{"formula": "ordered PdIn0.5Al0.5", "case": "(110) film, thickness of about 9 Å, with substitution of the outermost Al by Hf", "xc": "rMS-RPBEl", "electron work function [eV]": 4.0}